With HISS, we obtain for AsF6K(11-20) (No. 166) (3.7 Å film) a VBM depth below vacuum of 12.0 eV.